Calculated properties

germanium dangling bond with three silicon neighbors near the interface between SiO2 and relaxed Si0.75Ge0.25(001), 0.5 Å into the Si0.75Ge0.25 from interface 2, total charge 0, reaction: Ge• + HF → Ge-F + H
functional: RPBE
remark: one path at one site in one model; the released atom ends up bonded, not free; not checked against measurements
initial-state energy relative to the isolated neutral dangling bond and gas-phase HF: 0.32 eV
TS energy referenced to the separated reactants, neutral dangling bond and gas-phase HF: 1.49 eV